First-principles data

| Crystal | Case | Method | Remark | ε(+2/+1) − E_VBM, ZnO [eV] | ε(+2/0) − E_VBM, ZnO [eV] |
|---|---|---|---|---|---|
| near-interface oxygen vacancy in the a-Al2O3/ZnO(11-20) stack | layer: amorphous Al2O3, distance from interface 2: 0.8 Å, bonded atoms: 2 Al + 1 Zn | r2SCAN | one site in one model; one charge is only metastable; includes a wider rearrangement of the stack; not converged with the cell's size; a lower structure may be missing; the same calculation in HSE06 missed its lab check | 2.63 | 2.00 |